DFT results

- ZnAl2Se4 (space group Pm): r2SCAN+rVV10 E(VB) − E(VB−1) 0.92 eV
- RbAgInF6 (space group C2): r²SCAN convex hull distance ΔE_hull 61 meV/atom, cohesive energy 3.60 eV atom⁻¹, ρ 4.06 g/cm3